{"formula": "SiH3N(CH3)2 adsorbed on the Cp-precovered, Ni/Si-terminated NiSi(111) surface (1.9 Cp/nm²)", "case": "1.54 nm² cell", "xc": "rev-vdW-DF2", "remark": "this method missed its lab check on clean surfaces; an adsorbed state may be short-lived", "adsorption energy, with more negative values meaning stronger binding [eV]": -0.73}
{"formula": "germanium (100)-(2×1) with a single hydrogen on each dimer atom, after 3.1 H per nm² are replaced by chlorine", "case": "reaction H(surface) + 1/2 Cl2(g) → Cl(surface) + 1/2 H2(g), 1.28 nm² cell", "xc": "RPBE//r2SCAN+rVV10", "remark": "r2SCAN+rVV10 missed its lab check on metals", "mean reaction energy between zero coverage and this coverage [eV]": -1.43}
{"formula": "hydroxylated monoclinic HfO2(-111) surface (2.3 terminal OH/nm², 2.3 bridging OH/nm²)", "case": "N atom (in C12H29N3Ta; bonded to C and Ta, and to Hf of the surface) of the adsorbed product of the step O-H* + Ta(NtBu)(NEt2)3 → O-Ta(NtBu)(NEt2)2* + HNEt2, coverage 0.76 per nm²", "xc": "r2SCAN+rVV10", "remark": "the product may have lower forms", "d_N-C [angstrom]": 1.50, "d_N-Ta [angstrom]": 1.94, "N–Hf bond length to the surface [angstrom]": 2.24, "perpendicular height above the outermost heavy atom of the adsorbate-free substrate [angstrom]": 0.7}
{"formula": "Hg-doped InP (F-43m, 6.25% of In sites substituted, 1.2×10²¹ cm⁻³)", "case": "periodic array of neutral dopants, at the undoped r2SCAN+rVV10 lattice, site symmetry -43m", "xc": "r²SCAN", "remark": "not checked against measurements", "mean NN distance dNN of Hg [angstrom]": 2.544, "displacement Δr of Hg relative to the host lattice site [angstrom]": 0.00, "mean nearest-neighbour distance at the substitution site in the pristine host [angstrom]": 2.549}
{"formula": "Sc2O3 (amorphous)", "case": "one Ar atom, at one cell's bottleneck, in a ring of 4 Sc and 4 O atoms, centred 1.15 Å from the nearest atom of the undisturbed glass, closest contact Ar to O 2.44 Å", "xc": "r2SCAN+rVV10", "remark": "not checked against measurements; a learned potential made the glass; bonds of the glass change; a lower path may be missing", "activation energy of permeability (peak of the lowest-barrier path across the glass, gas-phase reference) [eV]": 4.33, "diffusion activation energy ED (maximum along the most favourable pathway through the glass, measured from the most stable site) [eV]": 3.21, "ZPE correction to the permeation barrier [eV]": 0.03}
{"formula": "amorphous In-Ga-Zn-O (In:Ga:Zn = 1:4:1)", "case": "O atom (bonded to 2 Ga and 1 Zn; 2.56 Å from the defect) at interstitial H (charge -1; as H on metal; nearest metals Ga at 1.7 Å, Zn at 1.8 Å, Ga at 2.8 Å, Ga at 3.0 Å and Ga at 3.1 Å)", "xc": "r²SCAN", "remark": "such values missed their lab check; a learned potential made the glass; usually not the lowest form at this charge; the sign means little, as η is near 1", "¹⁷O C_Q [MHz]": 5.15, "electric field gradient asymmetry parameter": 0.91}
{"formula": "Ta3N5", "sg": "Cmcm", "case": "Sc on Ta's site, on the 4c site with 6 N neighbours at a mean 2.08 Å", "xc": "G0W0@r2SCAN + r2SCAN relaxation energies", "remark": "less sure for a partly filled d or f shell; not converged with the cell's size; not checked against measurements", "trap level Et − Ev (3+/2+) [eV]": 0.51}
{"formula": "wurtzite GaN", "sg": "P63mc", "case": "Li on Ga's site next to Mn on Ga's site, charge +1, spin 1/2, about Cs symmetry, nucleus: Ga with 4 N at 1.93 to 2.02 Å, 3.2 Å from the atom with the most spin, mean of 2 alike", "xc": "r2SCAN on HSE06 geometries", "remark": "the ground state is unsure; may not be the lowest state of this charge; may be spin-contaminated", "⁶⁹Ga nuclear quadrupole coupling eQV_zz/h [MHz]": 20.7, "integrated spin magnetization in the atom's Voronoi volume [electrons]": 0.009}
{"formula": "Cu", "sg": "#225", "case": "S randomly substituted for Cu, 5.8 per 100 lattice sites", "xc": "LDA on PBEsol geometries", "Fermi-level DOS per atom [states/(eV atom)]": 0.28}
{"formula": "α-cristobalite SiO2(101) with 4.9 single silanols per nm²", "case": "O atom (in CHCoO2; bonded to C and Co; one of 2 alike) of the adsorbed product of the step O-Co(C5H5)* + HCOOH → O-Co(O2CH)* + CpH (earlier: CoCp2 binds at O-H and loses Cp as CpH), coverage 0.61 per nm²", "xc": "r2SCAN ΔSCF on r2SCAN+rVV10 geometries", "remark": "not checked against measurements; the product may have lower forms", "O 1s core-level shift (CLS) from the line of O bound to C in gas-phase HCOOH [eV]": -0.77, "initial-state term of ΔEB(O 1s) relative to O attached to C in HCOOH gas [eV]": 0.63, "final-state component ΔE_final of the O 1s shift from O bonded to C in HCOOH gas [eV]": -1.40}
{"formula": "amorphous In-Ga-Zn-O (In:Ga:Zn = 3:2:1)", "case": "O atom (of a hydroxyl; neighbours Ga at 1.92 Å (which has 5 O), In at 2.21 Å (6 O); H at 0.968 Å; 0.97 Å from the defect) at interstitial H (charge -1; as a hydroxyl; nearest metals Ga at 2.4 Å, In at 2.8 Å, Zn at 2.9 Å, Zn at 3.0 Å and Ga at 3.6 Å)", "xc": "r²SCAN", "remark": "such values missed their lab check; a learned potential made the glass; it may ionize in a larger cell; metals trap two of the electrons, and in HSE06 such forms are almost never as stable as charge +1; includes a lasting rearrangement of the glass; the sign means little, as η is near 1", "¹⁷O C_Q [MHz]": 6.96, "electric field gradient asymmetry parameter": 0.88}
{"formula": "a bilayer of WSiGeN4 (N-Si-N-W-N-Ge-N from the bottom) sliding from AbBcBbA BcCaCcB to AbBcBbA CaAbAaC stacking", "case": "sites lettered from the bottom, anions in capitals", "xc": "DFT-LDA", "remark": "not checked against measurements; the LDA lacks long-range dispersion", "interlayer binding energy (in AbBcBbA CaAbAaC stacking) [meV/Å²]": 10.65}
{"formula": "the gas-phase dissociative electron attachment e⁻ + Mg(tBu)2 → Mg(tBu) + tBu⁻", "xc": "ωB97M-V//ωB97X-D3(BJ)", "remark": "not checked against measurements", "thermodynamic threshold energy at 0 K [eV]": 2.10}
{"formula": "Si_C near the nitrided SiO2/4H-SiC(11-20) interface", "case": "5.3 Å into the 4H-SiC from interface 2, at a site bonded to 4 Si", "xc": "HISS", "remark": "one site in one model; one charge is only metastable; the same calculation in HSE06 missed its lab check", "ε(+2/+1) − E_VBM, 4H-SiC [eV]": -0.09}
{"formula": "gaseous W(CO)5(py)", "case": "name: pentacarbonyl(pyridine)tungsten", "xc": "binary-encounter-Bethe (BEB) theory on G0W0 levels//ωB97X-D3(BJ)", "remark": "not checked against measurements", "electron-impact total ionization cross section (TICS) at 50 eV [Å²]": 32.5, "electron-impact total ionization cross section (TICS) at 70 eV [Å²]": 35.0, "electron-impact total ionization cross section (TICS) at 100 eV [Å²]": 34.7, "electron-impact total ionization cross section (TICS) at 200 eV [Å²]": 28.4, "electron-impact total ionization cross section (TICS) at 500 eV [Å²]": 17.1, "electron-impact total ionization cross section (TICS) at 1000 eV [Å²]": 10.5}
{"formula": "decomposition of SiH2Cl2* to SiHCl2* + H* over silicon-terminated tetragonal WSi2(112) with preadsorbed bromine (6.4 atoms/nm²)", "case": "1.24 nm² cell", "xc": "rev-vdW-DF2", "remark": "this method missed its lab check on clean surfaces' barriers; the layer has a lower arrangement that the search missed; the barrier may be too high, as the path starts above the reactants' lowest state; the surface itself rearranges; the layer rearranges into a higher form than its reference, and a lower one may exist; it binds differently on the clean surface", "transition-state destabilization relative to the clean surface, both energies referenced to the gas (positive = less stable) [eV]": 1.47}